DFT results

r²SCAN run on Ru (Fm-3m), in biaxial tension in (111), equal strains in the plane, free along its normal (remark: run without spin, though a magnetic state lies lower at the highest stress; past the first instability in r2SCAN) finished: tension-positive in-plane direct stress along [1-10] at the highest stress reached = 44.3 GPa, in-plane normal stress σ ⊥ [1-10] at σ_max (+ for tension) = 44.3 GPa, minimum Ru–Ru distance at maximum stress among atoms that are neighbors in the unstrained crystal = 2.69 Å, longest Ru–Ru bond length at peak stress (bonds as defined in the unstrained crystal) = 3.05 Å
r²SCAN run on cubic Al₂Pt (Fm-3m), fluorite structure, strained along the (110) plane normal with transverse dimensions clamped (remark: past the first instability in r2SCAN) finished: tension-positive in-plane direct stress along [001] at the highest stress reached = 10.3 GPa, in-plane normal stress σ ⊥ [001] at σ_max (+ for tension) = 9.94 GPa, shortest Pt–Al bond length at peak stress among bonds present in the unstrained crystal = 2.58 Å, maximum Pt–Al bond length at peak stress (bonds as defined in the unstrained crystal) = 2.95 Å, minimum Al–Al distance at maximum stress among atoms that are neighbors in the unstrained crystal = 2.86 Å, longest Al–Al bond length at peak stress (bonds as defined in the unstrained crystal) = 3.32 Å